1. Rh9Ir2Pd (#123): r²SCAN 400–700 nm absorption cross section per volume of a sphere in water in the small-particle limit 6.5 μm²/μm³, 700–1350 nm absorption cross section per volume of a sphere in water in the small-particle limit 1.4 μm²/μm³